Calculated properties

low-density a-InGaZnO4 model with ρ = 4.75 g·cm⁻³, Ga atom (bonded to 4 O; 3.26 Å from the defect) at an O vacancy with one H 4.3 Å away (charge +1; as H on metal; the missing O was bonded to 2 In and 1 Ga; the metals nearest to the vacant site are Ga at 1.9 Å, In at 2.4 Å, In at 2.9 Å, Zn at 3.3 Å and Zn at 4.0 Å) / r²SCAN (remark: such values missed their lab check; a learned potential made the glass) / quadrupole interaction constant C_Q of the ⁷¹Ga nucleus -19.3 MHz / quadrupolar asymmetry parameter ηQ 0.71
layered hexagonal ZnO alloyed with Li and Y (4.17% and 4.17% of the cation sublattice, respectively), flat layers imposed, fully relaxed Zn44Li2Y2O48 supercell, one special quasi-random structure / HSE06 on r²SCAN+rVV10 geometries (remark: this method missed its lab check) / calculated energy gap (counting any defect levels) 2.70 eV
α-Al2O3, Pd atom occupying an Al lattice site, charge -2, spin 1/2, about C1 symmetry, nucleus: O with 3 Al at 1.78 to 1.88 Å and 1 Pd at 2.41 Å, 2.41 Å from the atom with the most spin / HSE / isotropic hyperfine parameter a for ¹⁷O -12.5 MHz / ¹⁷O dipolar hyperfine coupling T (A∥ = a_iso + 2T) -3.68 MHz / eQV_zz/h at the ¹⁷O nucleus 3.06 MHz / electric field gradient asymmetry parameter 0.56 / spin-up minus spin-down electron count in the atom's Voronoi cell 0.018 electrons / local s-channel spin population (PAW-sphere projection) 0.002 electrons
SiH2N(CH3)2 adsorbed on Co/Si-terminated CoSi2(110) / rev-vdW-DF2 / net atoms-in-molecules (AIM) charge of the adsorbate -0.08 e / adsorption-induced work function change at a coverage of one adsorbate per 1.21 nm² -0.70 eV / highest adsorbate normal-mode frequency (harmonic approximation) 3010 cm^-1
elementary step MoO2Br2* → MoO2Br* + Br* on C2H5-covered Mo(110) with 3.6 preadsorbed C2H5 per nm², slab cell with a surface area of 1.12 nm² / harmonic transition-state theory on rev-vdW-DF2 (remark: this method missed its lab check on clean surfaces' barriers; the layer rearranges into a higher form than its reference, and a lower one may exist; the saddle has no imaginary mode on a rigid slab; may be too fast, as any rise to the separated fragments isn't counted) / 200 °C forward rate constant, log10(k/s⁻¹) 8.4 / 300 °C forward rate constant, log10(k/s⁻¹) 9.1 / 400 °C forward rate constant, log10(k/s⁻¹) 9.7
ferroelectric LiNbO3, Ba atom occupying a Nb lattice site, atoms exchanged with reservoirs of the pure elements / r²SCAN with HSE06 band edges (remark: not converged with the cell's size; not checked against measurements) / formation energy with the Fermi level at midgap 6.65 eV / preferred defect charge q with the electron chemical potential at mid-gap -3 e
cubic zinc-blende AlN with 12.5% of the cations substituted by In and 12.5% by La, fully relaxed Al36In6La6N48 supercell, one special quasi-random structure / DFT-LDA (remark: not checked against measurements) / a-axis length 4.552 Å
IrSi (space group No. 62), Ni atom occupying an Ir lattice site / PBEsol on r²SCAN geometries (remark: not checked against measurements) / Ni impurity formation energy, referenced to bulk Ni and bulk Ir 0.03 eV
cubic BN, interstitial Pt atom / r²SCAN with HSE06 band edges (remark: a lower state may be missing; the guest may have taken a host atom's site; not converged with the cell's size) / ZPL energy for hole capture by the 0 charge state 2.91 eV / Franck–Condon shift for hole capture at charge 0 0.62 eV / mean phonon energy ħω for hole capture at q = 0 123 meV / S (Huang–Rhys, lower bound) for h⁺ capture at q = 0 5.0 / classical barrier ΔEb for non-radiative hole capture in the 0 charge state 2.12 eV / emission bandwidth at 300 K for hole capture by a center of charge 0 0.66 eV
clean (100)-oriented MgO surface, N atom (bonded to 2 C and Zr, and to Mg of the surface; N-C 1.46 Å, N-Zr 2.09 Å, N-surface Mg 2.45 Å) of intact adsorbed Zr(NMe2)4, adsorbate coverage of 0.71 per nm² / r²SCAN ΔSCF on r²SCAN+rVV10 geometries (remark: not checked against measurements) / N 1s core-level shift relative to N bonded to 2 C and Zr in gas-phase Zr(NMe2)4 -0.14 eV / initial-state N 1s binding-energy shift vs. N bound to 2 C and Zr in Zr(NMe2)4(g) 0.71 eV / final-state (screening) part of the N 1s shift relative to N bonded to 2 C and Zr in gaseous Zr(NMe2)4 -0.85 eV
gaseous In(SiH3)2, name: bis(silyl)indium / binary-encounter-Bethe (BEB) theory on G0W0 levels//ωB97X-D3(BJ) (remark: not checked against measurements) / electron energy E_max at peak ionization cross section 58 eV
H-occupied O vacancy in amorphous In-Sc oxide with In:Sc = 5:1, Fermi level at Ec, μ referenced to ½E[O2] and ½E[H2] / HSE06 (relaxed in HSE06) (remark: a learned potential made the glass; not checked against measurements) / standard deviation of the formation energy over sites, charge state +1 0.25 eV